First-principles data

Task: estimate the r2SCAN shifted to the HSE06 gap result for MnIn2IO8 in Cmmm.
Answer: theoretical onset energy in excess of the band gap E_g 1.08 eV, absorption threshold for vertical transitions at α = 10 μm⁻¹ 4.33 eV, absorption coefficient at 589 nm from direct transitions 0.00 per μm and limiting efficiency of a 0.5-micrometre-thick solar cell based on the direct absorption spectrum 1.2 %

Q: What does r2SCAN shifted to the HSE06 gap give for AlSiP3 in Pnma?
A: The theoretical onset energy in excess of the band gap E_g is 1.42 eV, the absorption threshold for vertical transitions at α = 10 μm⁻¹ is 2.83 eV, the absorption coefficient at 589 nm from direct transitions is 0.36 per μm and the limiting efficiency of a 0.5-micrometre-thick solar cell based on the direct absorption spectrum is 5.3 %.

Task: estimate the r2SCAN+rVV10 shifted to the HSE06 gap result for ordered TlTe0.5S1.5 in Pnma.
Answer: theoretical onset energy in excess of the band gap E_g 0.26 eV, absorption threshold for vertical transitions at α = 10 μm⁻¹ 2.34 eV, absorption coefficient at 589 nm from direct transitions 2.8 per μm and limiting efficiency of a 0.5-micrometre-thick solar cell based on the direct absorption spectrum 19.9 %

Q: What does r2SCAN+rVV10 shifted to the HSE06 gap give for Na3Ca2NpSe6 in C2/m?
A: The theoretical onset energy in excess of the band gap E_g is 0.31 eV, the absorption threshold for vertical transitions at α = 10 μm⁻¹ is 1.89 eV, the absorption coefficient at 589 nm from direct transitions is 15 per μm and the limiting efficiency of a 0.5-micrometre-thick solar cell based on the direct absorption spectrum is 23.7 %.

Task: estimate the r2SCAN+rVV10 shifted to the HSE06 gap result for (CH3NH3)2NaRuCl6 in C2/m.
Answer: theoretical onset energy in excess of the band gap E_g 0.12 eV, absorption threshold for vertical transitions at α = 10 μm⁻¹ 4.69 eV, absorption coefficient at 589 nm from direct transitions 0.00 per μm and limiting efficiency of a 0.5-micrometre-thick solar cell based on the direct absorption spectrum 6.1 %

Q: What does r2SCAN+rVV10 shifted to the HSE06 gap give for MnSb4SeS6 in C2/m?
A: The theoretical onset energy in excess of the band gap E_g is 0.14 eV, the absorption threshold for vertical transitions at α = 10 μm⁻¹ is 1.53 eV, the absorption coefficient at 589 nm from direct transitions is 33 per μm and the limiting efficiency of a 0.5-micrometre-thick solar cell based on the direct absorption spectrum is 28.2 %.

Q: What does r2SCAN shifted to the HSE06 gap + SOC give for Tl2SnI4 in Cmmm?
A: The theoretical onset energy in excess of the band gap E_g is 0.42 eV, the absorption threshold for vertical transitions at α = 10 μm⁻¹ is 3.02 eV, the absorption coefficient at 589 nm from direct transitions is 0.00 per μm and the limiting efficiency of a 0.5-micrometre-thick solar cell based on the direct absorption spectrum is 11.5 %.

Task: estimate the r2SCAN shifted to the HSE06 gap + SOC result for BaAlPbH in P3m1.
Answer: theoretical onset energy in excess of the band gap E_g 0.15 eV, absorption threshold for vertical transitions at α = 10 μm⁻¹ 1.41 eV, absorption coefficient at 589 nm from direct transitions 36 per μm and limiting efficiency of a 0.5-micrometre-thick solar cell based on the direct absorption spectrum 11.7 %

Task: estimate the r2SCAN+rVV10 shifted to the HSE06 gap result for K2UGeTe4 in P2/m.
Answer: theoretical onset energy in excess of the band gap E_g 0.43 eV, absorption threshold for vertical transitions at α = 10 μm⁻¹ 2.22 eV, absorption coefficient at 589 nm from direct transitions 5.3 per μm and limiting efficiency of a 0.5-micrometre-thick solar cell based on the direct absorption spectrum 19.4 %

Task: estimate the r2SCAN shifted to the HSE06 gap result for Sr2ZnSnS5 in Cmc21.
Answer: theoretical onset energy in excess of the band gap E_g 0.32 eV, absorption threshold for vertical transitions at α = 10 μm⁻¹ 3.07 eV, absorption coefficient at 589 nm from direct transitions 1.7 per μm and limiting efficiency of a 0.5-micrometre-thick solar cell based on the direct absorption spectrum 23.4 %

Task: estimate the r2SCAN shifted to the HSE06 gap + SOC result for Cs5CuBi2 in R-3m.
Answer: theoretical onset energy in excess of the band gap E_g 0.43 eV, absorption threshold for vertical transitions at α = 10 μm⁻¹ 1.70 eV, absorption coefficient at 589 nm from direct transitions 24 per μm and limiting efficiency of a 0.5-micrometre-thick solar cell based on the direct absorption spectrum 20.0 %

Task: estimate the r2SCAN shifted to the HSE06 gap result for LaNbNi2Sn2 in Pmn21.
Answer: theoretical onset energy in excess of the band gap E_g 0.18 eV, absorption threshold for vertical transitions at α = 10 μm⁻¹ 0.94 eV, absorption coefficient at 589 nm from direct transitions 60 per μm and limiting efficiency of a 0.5-micrometre-thick solar cell based on the direct absorption spectrum 8.2 %

Q: What does r2SCAN+U shifted to the HSE06 gap give for RhMoO4 in I41md?
A: The theoretical onset energy in excess of the band gap E_g is 0.25 eV, the absorption threshold for vertical transitions at α = 10 μm⁻¹ is 1.78 eV, the absorption coefficient at 589 nm from direct transitions is 30 per μm and the limiting efficiency of a 0.5-micrometre-thick solar cell based on the direct absorption spectrum is 24.3 %.

Q: What does r2SCAN+U shifted to the HSE06 gap give for Mn2Ti3V(PO4)6 in P1?
A: The theoretical onset energy in excess of the band gap E_g is 0.00 eV, the absorption threshold for vertical transitions at α = 10 μm⁻¹ is 1.65 eV, the absorption coefficient at 589 nm from direct transitions is 0.077 per μm and the limiting efficiency of a 0.5-micrometre-thick solar cell based on the direct absorption spectrum is 14.0 %.

Q: What does r2SCAN+rVV10 shifted to the HSE06 gap give for KSrBi in Pnma?
A: The theoretical onset energy in excess of the band gap E_g is 0.15 eV, the absorption threshold for vertical transitions at α = 10 μm⁻¹ is 2.36 eV, the absorption coefficient at 589 nm from direct transitions is 5.5 per μm and the limiting efficiency of a 0.5-micrometre-thick solar cell based on the direct absorption spectrum is 28.7 %.

Q: What does r2SCAN shifted to the HSE06 gap give for osmium disilicide in Cmce?
A: The theoretical onset energy in excess of the band gap E_g is 0.78 eV, the absorption threshold for vertical transitions at α = 10 μm⁻¹ is 2.43 eV, the absorption coefficient at 589 nm from direct transitions is 0.24 per μm and the limiting efficiency of a 0.5-micrometre-thick solar cell based on the direct absorption spectrum is 12.2 %.